Computed values

| compound | space group | system | functional | remark | result |
|---|---|---|---|---|---|
| Y₂Al₃Si₂ | C2/m | Zr on the Y site, 1 in 8 | HISS | - | electronic density of states near the Fermi level (within about 0.4 eV) 0.217 states/eV per atom |
| Sr2Au4Zn3Ga | C222 | - | BEEF-vdW | - | electronic density of states near the Fermi level (within about 0.4 eV) 0.424 states/eV per atom |
| Ti₂Ni₂GeSi | Pmc2₁ | - | MACE-MPA-0 (machine-learned potential) | - | volume 13.7 Å^3/atom |
| Ba₃Hf₂InO₉ | P3̄m1 | Sr on the Ba site (site 1 of 2), 1 in 6 | rev-vdW-DF2 | - | electronic density of states near the Fermi level (within about 0.4 eV) 0.714 states/eV per atom |
| Zn₁₃Al₂ | R3̄m | neutral Zn vacancy (6-fold site), 30-atom cell | r²SCAN+D4 | - | electronic density of states near the Fermi level (within about 0.4 eV) 0.332 states/eV per atom |
| Ti₃Ru | Immm | (010) face, 4.4 Å film | LDA | - | electronic density of states near the Fermi level (within about 0.2 eV) 1.466 states/eV per atom |
| Ti₄WCo₃ | P4/mmm | Zr on the Ti site (next to 4 Co, 6 Ti and 4 W), 1 in 16 | PBEsol | - | ΔE_sub 0.61 eV |
| CaHgSn | P6₃mc | (112̄0) face, 9.6 Å film | r²SCAN+SOC | - | VBM depth below vacuum 3.56 eV |
| EuIr2Si2 | I4/mmm | (100) surface, 4.1 Å film | SevenNet-l3i5 (machine-learned potential) | - | surface energy γ 1.59 J m⁻² |
| MgBe₂Te₃ | Cc | Au on the Be site (site 1 of 2), 1 in 12 | PBEsol | - | ΔE_sub 1.38 eV |
| gallium selenide | P6̄m2 | Ti on the Ga site (site 1 of 2), 1 in 16 | PBEsol | - | M_tot per cell 1 μ_B; maximum spin magnetic moment on a single atom 0.650 μ_B |
| Ti₃CN₂ | P4/nmm | (100) face, 4.5 Å film | HSE06 | doubtful: it includes the strain energy of another functional's geometry | surface energy γ 3.46 J m⁻² |
| potassium hexafluoroiridate(V) | R3̄m | (112̄0) face, 11.4 Å film | r²SCAN | - | electron affinity 7.26 eV |
| CoI₃ | R3̄ | two-dimensional (2D) nanosheet, 2 layers | TM | - | reciprocal of the direction-averaged inverse hole effective mass 0.767 m_0 |
| PdNi3Se6 | R3 | neutral Ni vacancy (site 2 of 3), 30-atom cell | r²SCAN | - | average outward relaxation of the first-neighbor shell around the defect -0.040 Å; displacement d_max of the most displaced host atom 0.217 Å |
| A15 niobium-germanium | Pm3̄n | - | r²SCAN+SOC | - | electronic density of states near the Fermi level (within about 0.4 eV) 1.032 states/eV per atom |
| PtNi₃Ge₂ | P4mm | Ga on the Ge site (next to 5 Ni and 4 Pt), 12.5% Ga | HSE06 | - | electronic density of states near the Fermi level (within about 0.4 eV) 0.132 states/eV per atom |
| NbMoN₂ | Pmma | - | r²SCAN | - | cell length a 5.745 Å; cell parameter along the b axis 2.907 Å; c-axis length 4.974 Å |
| SrAg2Te2 | C2/c | (001) surface, 13.5 Å film | r²SCAN | - | VBM depth below vacuum 4.74 eV |
| LaYBi₂ | R3̄m | - | LDA | - | c13 47.60 GPa; c33 87.17 GPa; c44 51.22 GPa; Poisson's ratio (Voigt–Reuss–Hill average) 0.269; longitudinal wave velocity of the polycrystalline aggregate 3.534 km s⁻¹; vt (polycrystal) 1.986 km s⁻¹ |
| BaPd₂P₄ | I4/mmm | (100) face, 13.6 Å film | r²SCAN+rVV10 | doubtful: it includes the strain energy of another functional's geometry | surface energy γ 0.74 J m⁻² |
| TiSi2 | C2/c | - | HSE06 | - | electronic density of states near the Fermi level (within about 0.4 eV) 0.214 states/eV per atom |
| Ti₄NbRu₅ | P4/mmm | (110) face, 4.3 Å film | PBEsol | - | electronic density of states near the Fermi level (within about 0.2 eV) 0.699 states/eV per atom |
| TiNb₄Ge₃ | I4/mcm | (101) face, 11.2 Å film | HSE06 | - | electronic density of states near the Fermi level (within about 0.2 eV) 0.411 states/eV per atom |
| Mn₂Ga₂Ge | P3̄m1 | neutral Ge self-interstitial, 30-atom cell, from the pure elements | PBEsol | - | energy of formation 1.25 eV |
| Mg₄Mn₃CdS₄Te₄ | Cm | - | r²SCAN | doubtful | effective mass of electrons 0.31 m_0 |
| Sb₄SSe₃Te₂ | Cm | neutral Te vacancy (3-fold site), 30-atom cell | HSE06+D3 | doubtful: the cells may differ in a second way, such as a distortion that only some of them made, so their differences needn't come from the stated change | computed largest eigenvalue gap in the neighborhood of the Fermi level 0.652 eV; computed HOMO-LUMO energy gap ΔEHL 0.652 eV |
| In₃Ga₂Al₃As₈ | Cm | Se on the As site (site 4 of 8), 1 in 24 | HSE06 | doubtful: it includes the strain energy of another functional's geometry | ΔE_sub 0.66 eV |
| InGa4BP6 | P1 | neutral P vacancy (site 6 of 6), 24-atom cell | r²SCAN | - | computed largest eigenvalue gap in the neighborhood of the Fermi level 0.260 eV; computed HOMO-LUMO energy gap ΔEHL 0.000 eV |
| MgTi4InC2 | P-6m2 | neutral Ti-on-In antisite, 32-atom cell, from the pure elements | r²SCAN | - | energy of formation 1.16 eV |
| cobalt distannide | I4/mcm | Nb on the Sn site, 1 in 16 | r²SCAN+SOC | - | ΔE_sub -0.03 eV |
| TiSi | Cmcm | (010) surface, 9.3 Å film | r²SCAN | - | surface energy γ 2.01 J m⁻² |